Simulation summary

1. clean (010)-oriented NiSi surface (Pnma convention, b shorter than a and c), surface Si atom (bonded to 4 Ni and Si, and to Si of the adsorbate; 0.1 Å above the adsorbate-free surface's top heavy atom) beside reacted SiCl4 (split into Cl3Si (on Ni and Si) and Cl (on Si)), areal coverage of 0.89 per square nanometer: PBEsol ΔSCF on r2SCAN+rVV10 geometries (remark: its lab check passed, but had no case like this; the thin slab distorts; the surface is metastable, as it has a lower form; other products may be lower) Si 2p3/2 BE (vs. E_F, one-point calibration to experiment) 99.39 eV, Si 2p3/2 binding energy shift relative to the substrate peak -0.37 eV
2. bare Si(100) p(2×2) surface with tilted dimers, surface Si atom (bonded to 3 Si, and to C of the adsorbate; 0.3 Å below the adsorbate-free surface's top heavy atom; one of 2 alike) beside intact adsorbed aniline, areal coverage of 0.85 per square nanometer: PBEsol ΔSCF on r2SCAN+rVV10 geometries Si 2p3/2 binding energy (referenced to the vacuum level of the adsorbate-free surface, calibrated to one measured line) 104.52 eV, Si 2p3/2 binding energy shift relative to the substrate peak 0.18 eV
3. bare TiO2 rutile (110) surface, Si atom (in C3H9Si; bonded to 3 C, and to O of the surface) of the adsorbed product of the step SiMe3(NMe2) → SiMe3* + NMe2*, areal coverage of 0.87 per square nanometer: PBEsol ΔSCF on r2SCAN+rVV10 geometries (remark: its lab check passed, but had no case like this; the product may have lower forms) Si 2p3/2 binding energy (referenced to the vacuum level of the adsorbate-free surface, calibrated to one measured line) 106.28 eV
4. bare β-Si3N4 (0001) surface, surface Si atom (bonded to 3 N, and to P of the adsorbate; 0.3 Å below the adsorbate-free surface's top heavy atom) beside intact adsorbed PH3, areal coverage of 0.67 per square nanometer: r2SCAN ΔSCF on r2SCAN+rVV10 geometries (remark: its lab check passed, but had no case like this; the surface is metastable, as it has a lower form; at best metastable, as a reacted form is lower) Si 2p3/2 binding energy (referenced to the vacuum level of the adsorbate-free surface, calibrated to one measured line) 106.74 eV, Si 2p3/2 binding energy shift relative to the substrate peak -0.07 eV, initial-state term of ΔE_B(Si 2p3/2) relative to the substrate line 0.03 eV, final-state (screening) contribution to the Si 2p3/2 binding energy shift from the substrate line -0.10 eV
5. (2×2) phase of fcc-site O on Ir(111) at 1/4 ML coverage, Si atom (bonded to 3 C and Cl) of intact adsorbed SiMe3Cl, areal coverage of 0.98 per square nanometer: r2SCAN ΔSCF on r2SCAN+rVV10 geometries (remark: its lab check passed, but had no case like this; at best metastable, as a reacted form is lower) Si 2p3/2 BE (vs. E_F, one-point calibration to experiment) 100.91 eV
6. amorphous SiO2 surface at a coverage of 4.1 Si-CH3 groups per nm², surface Si atom (bonded to 3 O, and to O of the adsorbate; 2.0 Å below the adsorbate-free surface's top heavy atom) beside reacted 2,2,6,6-tetramethyl-3,5-heptanedione (enol) (turned into C12H23O2 (with CH3 from the slab, on Si)), areal coverage of 0.34 per square nanometer: r2SCAN ΔSCF on r2SCAN+rVV10 geometries (remark: its lab check passed, but had no case like this; one small patch, and a learned potential made the glass; other products may be lower) Si 2p3/2 binding energy (referenced to the vacuum level of the adsorbate-free surface, calibrated to one measured line) 107.97 eV, Si 2p3/2 binding energy shift relative to the substrate peak -0.12 eV, initial-state term of ΔE_B(Si 2p3/2) relative to the substrate line -0.02 eV, final-state (screening) contribution to the Si 2p3/2 binding energy shift from the substrate line -0.10 eV
7. bare C54-TiSi2(001), Si atom (bonded to N and 3 C) of intact adsorbed SiMe3(NMe2), coverage 0.64 per nm²: PBEsol ΔSCF on r2SCAN+rVV10 geometries (remark: its lab check passed, but had no case like this; the thin slab distorts; the surface is metastable, as it has a lower form; a bond of the surface opens; the hole is probably overscreened in this small cell) Si 2p3/2 BE (vs. E_F, one-point calibration to experiment) 101.61 eV, Si 2p3/2 binding energy shift relative to the substrate peak 2.45 eV
8. AlN(0001), with NH2 on three in four of the top Al atoms and NH3 on the rest, Si atom (in Cl5Si2; bonded to 3 Cl and Si) of reacted Si2Cl6 (split into Cl5H2NSi2 (with NH2 from the slab, with no bond to the surface) and Cl (on Al)), coverage 1.00 per nm²: PBEsol ΔSCF on r2SCAN+rVV10 geometries (remark: its lab check passed, but had no case like this; the slab has an unscreened polarization field; the slab's own field lowers the top's lines by roughly 0.55 eV against the substrate's; other products may be lower) Si 2p3/2 binding energy (referenced to the vacuum level of the adsorbate-free surface, calibrated to one measured line) 107.15 eV
9. gaseous tetramethylsilane (SiMe4), Si atom (bonded to 4 C), gas phase, single molecule: RPBE ΔSCF on r2SCAN+rVV10 geometries Si 2p3/2 core ionization energy (vacuum-level reference, calibrated using one measured peak) 105.65 eV, E_B(Si 2p3/2) − E_B(Si 2p3/2 of Si bonded to 4 H in gas-phase SiH4) -1.45 eV
10. Si0.5Ge0.5(100)(2×1) surface with one hydrogen atom bonded to each end of every dimer, surface Si atom (bonded to H, Si and Ge, and to F of the adsorbate; level with the adsorbate-free surface's top heavy atom) beside reacted NF3 (split into F2N (on Ge) and F (on Si)), areal coverage of 0.82 per square nanometer: PBEsol ΔSCF on r2SCAN+rVV10 geometries (remark: one random arrangement of the alloy; other products may be lower) Si 2p3/2 binding energy (referenced to the vacuum level of the adsorbate-free surface, calibrated to one measured line) 105.24 eV, Si 2p3/2 binding energy shift relative to the substrate peak 1.15 eV
11. clean (111) surface of rhodium, Si atom (bonded to O and 3 C) of intact adsorbed SiMe3(OMe), areal coverage of 1.01 per square nanometer: r2SCAN ΔSCF on r2SCAN+rVV10 geometries (remark: its lab check passed, but had no case like this; the hole is probably overscreened in this small cell) Si 2p3/2 BE (vs. E_F, one-point calibration to experiment) 101.11 eV
12. clean Si-Co-Si trilayer-terminated CoSi2(111), surface Si atom (bonded to H, 3 Co and 3 Si; 0.1 Å below the adsorbate-free surface's top heavy atom) beside reacted SiH2(NHtBu)2 (split into C8H21N2Si (on Co and Si) and H (on Co and Si)), areal coverage of 0.91 per square nanometer: r2SCAN ΔSCF on r2SCAN+rVV10 geometries (remark: its lab check passed, but had no case like this; other products may be lower) Si 2p3/2 BE (vs. E_F, one-point calibration to experiment) 99.11 eV, Si 2p3/2 binding energy shift relative to the substrate peak -0.28 eV, initial-state term of ΔE_B(Si 2p3/2) relative to the substrate line -0.13 eV, final-state (screening) contribution to the Si 2p3/2 binding energy shift from the substrate line -0.15 eV
13. InGaZnO4 (amorphous, 6.9 surface OH per nm²), Si atom (in Cl5Si2; bonded to 2 Cl and Si, and to O of the surface) of the adsorbed product of the step O-H* + Si2Cl6 → O-Si(SiCl3)Cl2* + HCl (SiCl3 = trichlorosilyl), areal coverage of 0.86 per square nanometer: HSE06 ΔSCF on r2SCAN+rVV10 geometries (remark: its lab check passed, but had no case like this; one small patch, and a learned potential made the glass; the surface is metastable, as it has a lower form; the product may have lower forms) Si 2p3/2 binding energy (referenced to the vacuum level of the adsorbate-free surface, calibrated to one measured line) 107.57 eV
14. bare NiAl(110), Si atom (in CH3Cl2Si; bonded to C and 2 Cl, and to Ni of the surface) of reacted SiMeCl3 (split into CH3Cl2Si (on Ni) and Cl (on Al and Ni)), coverage 1.08 per nm²: RPBE ΔSCF on r2SCAN+rVV10 geometries (remark: its lab check passed, but had no case like this; other products may be lower) Si 2p3/2 BE (vs. E_F, one-point calibration to experiment) 101.03 eV
15. clean (110) surface of molybdenum, Si atom (bonded to H, and to 3 Mo of the surface) of intact adsorbed Si2H6, areal coverage of 0.89 per square nanometer: r2SCAN ΔSCF on r2SCAN+rVV10 geometries (remark: its lab check passed, but had no case like this; partly dissociated, with a bond stretched by over 18%; at best metastable, as a reacted form is lower) Si 2p3/2 BE (vs. E_F, one-point calibration to experiment) 99.89 eV
16. HfO2 (amorphous, 6.7 surface OH per nm²), Si atom (bonded to 4 F, and to 2 O of the surface) of intact adsorbed SiF4, areal coverage of 0.84 per square nanometer: r2SCAN ΔSCF on r2SCAN+rVV10 geometries (remark: its lab check passed, but had no case like this; one small patch, and a learned potential made the glass) Si 2p3/2 binding energy (referenced to the vacuum level of the adsorbate-free surface, calibrated to one measured line) 108.00 eV
17. clean (0001) surface of ruthenium, Si atom (in C3H9Si; bonded to 3 C, and to Ru of the surface) of the adsorbed product of the step SiMe3(NMe2) → SiMe3* + NMe2*, areal coverage of 0.99 per square nanometer: r2SCAN ΔSCF on r2SCAN+rVV10 geometries (remark: its lab check passed, but had no case like this; the product may have lower forms) Si 2p3/2 BE (vs. E_F, one-point calibration to experiment) 99.04 eV
18. clean α-Al2O3(0001) surface, Si atom (bonded to 3 O of the surface) of reacted SiF2 (split into Si (on O) and 2 × F (on Al)), areal coverage of 0.73 per square nanometer: HSE06 ΔSCF on r2SCAN+rVV10 geometries (remark: its lab check passed, but had no case like this; other products may be lower) Si 2p3/2 binding energy (referenced to the vacuum level of the adsorbate-free surface, calibrated to one measured line) 106.57 eV
19. clean (111) surface of copper, Si atom (bonded to 3 H and N, and to 2 Cu of the surface) of intact adsorbed SiH3(NiPr2), areal coverage of 1.14 per square nanometer: PBEsol ΔSCF on r2SCAN+rVV10 geometries (remark: its lab check passed, but had no case like this; at best metastable, as a reacted form is lower) Si 2p3/2 BE (vs. E_F, one-point calibration to experiment) 100.44 eV